| crystal | symmetry | system | method | remark | result |
|---|---|---|---|---|---|
| dissociation of adsorbed Al(N(CH<sub>3</sub>)<sub>2</sub>)Br into Al(N(CH<sub>3</sub>)<sub>2</sub>)* and Br* on Al-terminated γ-TiAl(110) | - | - | r2SCAN+rVV10//rev-vdW-DF2 | the same calculation in rev-vdW-DF2 missed its lab check; the slab's lower magnetic state isn't used; the top lies below the separated reactants or products | forward barrier E<sub>a</sub>,fwd, referenced to the adsorbed reactant 0.85 eV |
| non-crystalline HfO<sub>2</sub> with 6.7 F atoms per square nanometre | - | reaction HfH* + F* + H2(g) → HfH2* + HF(g) at a top Hf atom (originally bonded to 5 F and 1 O), cell area 1.19 nm² | rev-vdW-DF2//r2SCAN+rVV10 | not checked against measurements; one patch of a glass that a learned potential made; the surface is metastable, as it has a lower form | reaction energy of the ligand's uptake 1.97 eV |
| wurtzite AlN:Ca (12.5% of cation sites) with compensating N vacancies (4.17% of N sites) | - | stress-free, Al<sub>42</sub>Ca<sub>6</sub>N<sub>46</sub> SQS supercell, one configuration | r2SCAN+rVV10 | - | mean Al charge state from Bader partitioning, positive for electron loss 2.49 e; mean Ca charge state from Bader partitioning, positive for electron loss 1.41 e; mean N charge state from Bader partitioning, positive for electron loss -2.46 e |
| hydrogen interstitial in low-density a-InGaZnO<sub>4</sub> with a density of 5.53 g cm⁻³ | - | - | HSE06 (relaxed in HSE06) | a learned potential made the glass; not checked against measurements | standard deviation across sites of the minimum activation energy for a single proton jump to another O, in the +1 charge state 0.30 eV |
| the aqueous half-reaction [Co(C4H4O6)(H2O)4]⁺ + e⁻ ⇌ [Co(C4H4O6)(H2O)3] + H2O | - | ligand, in any protonation state: L-tartrate | ωB97M-V/C-PCM//B3LYP-D4 with no outer waters and a literature proton hydration energy | the same calculation in ωB97M-V/SMD missed its lab check | standard electrode potential vs SHE 1.98 V |
| anatase TiO<sub>2</sub>:Ga,V (1 Ga and 1 V at Ti sites, 8-formula-unit cell) | - | most stable ordering identified (P-42m), optimized at zero stress | r2SCAN+rVV10 | not checked against measurements | average Ti bond length 1.942 Å; minimum Ti bond distance d<sub>min</sub> 1.911 Å; ECN of Ti 5.9; greatest distance of any Ti atom from its ideal site 0.02 Å; average Ga bond length 1.969 Å; minimum Ga bond distance d<sub>min</sub> 1.937 Å |
| tetragonal (P42/nmc) ZrO2 with Ga on 6.25% of the cation sites and compensating vacancies on 1.56% of the O sites | - | clamped to the polar phase's (001) plane at +1% biaxial strain, in its own lowest orientation, one quasi-random Zr30Ga2O63 cell | LDA | the same calculation in r2SCAN+rVV10 missed its lab check; functionals disagree widely | mean static k value at fixed strain 42.9; strain-clamped static relative permittivity normal to the film, fourfold axis perpendicular to the film normal 52.4; smallest principal static relative permittivity, strain-clamped 19.7; intermediate principal static dielectric constant at constant strain 52.0; maximum principal value of the clamped static dielectric tensor (constant strain) 56.9 |
| Si(100)-(2×1) with Br-saturated dimers (1 Br on each dimer Si) | - | one impact of a neutral 15 eV Ar atom, incident along the normal, on a line that passes 0.93 Å from Br 2.1 Å above the top and 0.70 Å from Si at the top, slab at 0 K, depths below the host's highest atom, negative above it | r2SCAN molecular dynamics | one trajectory, not a mean | distance of the incident particle from the nearest target atom 1.3 fs into the simulation 3.85 Å; distance of the incident particle from the nearest target atom 8.9 fs into the simulation 3.23 Å; distance of the incident particle from the nearest target atom 16.6 fs into the simulation 2.62 Å; distance of the incident particle from the nearest target atom 24.8 fs into the simulation 2.06 Å; distance of the incident particle from the nearest target atom 33.1 fs into the simulation 1.86 Å; distance of the incident particle from the nearest target atom 37.8 fs into the simulation 2.00 Å |
| gas-phase negative ion formation via e⁻ + VCl<sub>3</sub>I → VCl<sub>2</sub>I + Cl⁻ | - | - | B2GP-PLYP-D3(BJ)//ωB97X-D3(BJ) | not checked against measurements | E<sub>th</sub> (thermochemical, 0 K) 0.04 eV |
| otherwise hydrogen-covered 4H-SiC(000-1) | - | reaction CH3* → CH2* + H* (decomposition of an adsorbed fragment; the group's H moves to a surface C atom that is two bonds from its site) at two neighbouring top atoms (C-CH3 and bare C), surface supercell of 0.98 nm² | r2SCAN+rVV10 | not checked against measurements | net energy change on reaction, ΔE -0.18 eV |
| Fe | Im-3m | cleavage through a sheet of Pd on Fe sites in the (110) plane, 4.55 Pd per nm² or 1 per 4 primitive cells of the plane, neutral cell, cut between atomic planes 1.97 Å apart | PBEsol | - | unrelaxed separation energy at an opening displacement of 0.25 Å 0.398 J/m²; unrelaxed separation energy at an opening displacement of 0.45 Å 1.033 J/m²; unrelaxed separation energy at an opening displacement of 0.55 Å 1.384 J/m²; unrelaxed separation energy at an opening displacement of 0.65 Å 1.736 J/m²; unrelaxed separation energy at an opening displacement of 0.9 Å 2.560 J/m²; unrelaxed separation energy at an opening displacement of 1.4 Å 3.776 J/m² |
| clean Si(001)-(2×1) surface, ε<sub>xx</sub> = ε<sub>yy</sub> = −1.5% | - | reaction Te (adatom) + Si (top layer) → Te (top layer) + Si (adatom) (an adatom's exchange into the top layer), surface supercell of 2.29 nm² | rev-vdW-DF2//r2SCAN+rVV10 | not checked against measurements | activation energy 1.64 eV; activation energy of the reverse reaction 1.04 eV |
| OH-terminated α-cristobalite SiO<sub>2</sub>(101) bearing 4.9 single Si–OH groups per square nanometer | - | C atom (in C3H8ClOSi; bonded to 2 H, C and Si) of the adsorbed product of the step O-Si(nPr)Cl2* + H2O → O-Si(nPr)Cl(OH)* + HCl (earlier: Si(nPr)Cl3 binds at O-H and loses Cl as HCl), surface concentration Γ = 0.61 nm⁻² | r2SCAN ΔSCF on r2SCAN+rVV10 geometries | not checked against measurements; the product may have lower forms | core-level C 1s binding-energy shift (relative to C bonded to 2 H, C and Si in gaseous Si(nPr)Cl3) -0.67 eV; initial-state part of the C 1s shift (relative to C bonded to 2 H, C and Si in gaseous Si(nPr)Cl3) -0.23 eV; final-state (screening) part of the C 1s shift (relative to C bonded to 2 H, C and Si in gaseous Si(nPr)Cl3) -0.44 eV |
| aqueous Si(OSiH<sub>3</sub>)(OH)F-OSiH<sub>3</sub> + H<sub>3</sub>PO<sub>4</sub> reaction (Si–O cleavage, SiO<sub>2</sub> cluster model) | - | microsolvated by 3 extra waters, 1 mol/L etchant, associative route | PBE0-D3(BJ)/SMD//B3LYP-D4 | this method missed its lab check | Δ‡G at 25 °C (greatest increase from the reactants or any preceding local minimum) 54.5 kJ mol⁻¹; log10 k (Eyring, per bond, k in s⁻¹, 25 °C, 1 M etchant) 3.2 |
| adsorbed Br<sub>2</sub> on bare Mo(110) | - | coverage 0.89 per nm², reacted: split into 2 × Br (on Mo), 1 Br-Br bond opened | r2SCAN+rVV10 | - | QTAIM net charge on the adsorbate's original atoms -1.11 e; Φ(with adsorbate) − Φ(without adsorbate) -0.21 eV |
| scission of surface-bound Si(CH<sub>3</sub>)<sub>2</sub>(OH) into surface-bound Si(CH<sub>3</sub>)(OH) and CH<sub>3</sub> on Ru(0001) | - | - | RPBE//rev-vdW-DF2 | not checked against measurements | ΔE<sub>rxn</sub> (species adsorbed separately) -0.28 eV |
| an adlayer of CHC on Si-terminated ZrSi2(021) (axes c < a < b) | - | 0.92 nm² cell | rev-vdW-DF2 | not checked against measurements; the surface itself rearranges; lies above a mixture of thinner and denser layers in rev-vdW-DF2 | E<sub>form</sub> per adsorbate (mean, 7.6 nm⁻², reference states CH<sub>4</sub>(g), H<sub>2</sub>(g)) 3.08 eV; E<sub>form</sub> per adsorbate (mean, 8.7 nm⁻², reference states CH<sub>4</sub>(g), H<sub>2</sub>(g)) 3.20 eV; E<sub>form</sub> per adsorbate (mean, 10.9 nm⁻², reference states CH<sub>4</sub>(g), H<sub>2</sub>(g)) 3.38 eV |
| gaseous PHMe2 | - | name: dimethylphosphine | CCSD(T)//ωB97X-D3(BJ) | not checked against measurements | adiabatic ionization energy (AIE) 8.32 eV |
| Cr on Mo's site beside O on S's site in free-standing monolayer 2H-MoS2 | - | - | rev-vdW-DF2 | - | ground-state charge for electron chemical potential at midgap 0.00 e |
| the gas-phase reaction In(OtBu)3 → In(OH)(OtBu)2 + Me2C=CH2 | - | - | transition-state theory on ωB97M(2)//PBE0-D3(BJ) | not checked against measurements | log10 of the high-pressure-limit rate constant in s⁻¹ at 200 °C -12.9; log10 of the high-pressure-limit rate constant in s⁻¹ at 300 °C -8.0; log10 of the high-pressure-limit rate constant in s⁻¹ at 400 °C -4.6 |
| amorphous indium gallium zinc oxide with an atomic ratio of In:Ga:Zn = 5:1:3 | - | Zn atom (bonded to 4 O; 3.94 Å from the defect) at an O vacancy holding one H (charge +1; as H on metal; the missing O was bonded to 2 In, 1 Ga and 1 Zn; nearest metals Ga at 2.0 Å, In at 2.3 Å, In at 2.5 Å, Zn at 2.5 Å and In at 3.4 Å) | LAK on r2SCAN geometries | such values missed their lab check; a learned potential made the glass | ⁶⁷Zn NQCC (C_Q) 23.6 MHz |
| wurtzite GaN co-doped with Mg (16.7% of cation sites) and Ti (16.7% of cation sites) | - | stress-free, Ga<sub>32</sub>Mg<sub>8</sub>Ti<sub>8</sub>N<sub>48</sub> SQS supercell, one configuration | PBEsol | not checked against measurements | static dielectric constant in the c-plane, strain-clamped 11.51; clamped static relative permittivity along the c axis 13.41 |
| reaction Ni(tmeda)(C2H5)Cl* + H* → Ni(tmeda)Cl* + C2H6* on Al/Ni-terminated NiAl(110) | - | tmeda: tetramethylethylenediamine | r2SCAN+rVV10//rev-vdW-DF2 | this method puts whole depositions too far uphill | ΔE<sub>rxn</sub> (species adsorbed separately) -1.34 eV |
| amorphous indium gallium zinc oxide with an atomic ratio of In:Ga:Zn = 4:2:3 | - | O atom (neighbours Zn at 2.02 Å (which has 5 O), In at 2.09 Å (4 O), In at 2.32 Å (5 O), In at 2.33 Å (5 O); 2.53 Å from the defect) at an O vacancy (charge +2; the missing O was bonded to 1 In, 1 Ga and 1 Zn; nearest metals Zn at 2.1 Å, Ga at 2.4 Å, In at 2.5 Å, In at 3.0 Å and Zn at 3.0 Å) | HSE06 on r2SCAN geometries | such values missed their lab check; a learned potential made the glass | nuclear quadrupole coupling constant C_Q of ¹⁷O -3.85 MHz; asymmetry parameter of the nuclear quadrupole interaction 0.36 |
| scission of surface-bound CCHCO into surface-bound CHC and CO on Ir(111) | - | - | harmonic transition-state theory on r2SCAN+rVV10//rev-vdW-DF2 | the same calculation in rev-vdW-DF2 missed its lab check on barriers | base-10 logarithm of the forward reaction rate constant in s⁻¹ at 200 °C 7.0; base-10 logarithm of the forward reaction rate constant in s⁻¹ at 300 °C 8.2; base-10 logarithm of the forward reaction rate constant in s⁻¹ at 400 °C 9.0; log10 k<sub>b</sub> (s⁻¹ per site, unit coverages) at 300 °C 1.4 |
| β-Si3N4(0001) with 6.0 NH2 and 6.0 NH per nm² | - | band of the antisymmetric Si-N stretch of NH bonded to two Si (mixed with the rock of NH2 bonded to Si; one mode per cell) at the reacting site after the step N-H* + Hf(NEtMe)4 → N-Hf(NEtMe)3* + HNEtMe, 1.5 nm² cell | r2SCAN+rVV10 | not checked against measurements; the product may have lower forms | out-of-plane IR intensity per cell 1.9 km/mol |
| InP (F-43m) at a substitutional Mg doping level of 7.3×10²⁰ cm⁻³ (In-site dopant fraction x = 3.7%) | - | periodic dopant array, charge state q = 0, cell fixed to the undoped r2SCAN+rVV10 lattice, no SOC | r2SCAN | not checked against measurements | valence band maximum relative to the Fermi level 0.185 eV; distance of the Fermi level below the bottom of the conduction band 1.308 eV |
| gas-phase dissociative electron attachment e⁻ + TeCl(SMe) → Te(SMe) + Cl⁻ | - | - | PBE0-D3(BJ)//ωB97X-D3(BJ) | not checked against measurements | E<sub>th</sub> (thermochemical, 0 K) -0.90 eV |
| initially bare GaN(10-10), after adsorbing 2.0 F per nm² | - | 0.99 nm² cell | r2SCAN+rVV10 | from a provisional projection | average ICOHP of the F-Ga bonds for added F coordinated to 1 Ga -7.26 eV; ⟨ICOBI⟩(F–Ga), added F, CN_Ga = 1 0.68 |
| amorphous indium gallium zinc oxide with an atomic ratio of In:Ga:Zn = 1:3:2 | - | Ga atom (bonded to 4 O; 3.29 Å from the defect) at an O vacancy holding one H (charge -1; as H on metal; the missing O was bonded to 2 In and 1 Ga; nearest metals Ga at 1.8 Å, In at 1.8 Å, In at 2.0 Å, Ga at 3.2 Å and Ga at 3.2 Å) | r2SCAN | such values missed their lab check; a learned potential made the glass; it may ionize in a larger cell; metals trap two of the electrons, and in HSE06 such forms are almost never as stable as charge +1 | ⁷¹Ga quadrupole coupling constant (C_Q) 22.5 MHz; asymmetry parameter of the nuclear quadrupole interaction 0.39 |
| vacant Si site near the boundary between SiO<sub>2</sub> and a Si(110) substrate | - | 4.7 Å into Si from interface 1, 4-fold Si-coordinated site | TASK | one site in one model; the same calculation in HSE06 missed its lab check | effective correlation energy U for defect charge q = -1 0.22 eV |
| unsupported 12-cation-layer (101) slab cleaved from ferroelectric o-Hf<sub>0.5</sub>Zr<sub>0.5</sub>O<sub>2</sub> (Pca21) | - | clean slab, c as the polar axis, Hf layers alternating with Zr layers | r2SCAN+rVV10 | not checked against measurements; it may have no barrier to the lower form; only metastable | effective coordination number in cation layer 1, counted from the positively polarized surface 5.2; effective coordination number in cation layer 2, counted from the positively polarized surface 6.6; effective coordination number in cation layer 3, counted from the positively polarized surface 6.7; effective coordination number in cation layer 4, counted from the positively polarized surface 6.6; effective coordination number in cation layer 5, counted from the positively polarized surface 6.6; effective coordination number in cation layer 6, counted from the positively polarized surface 6.5 |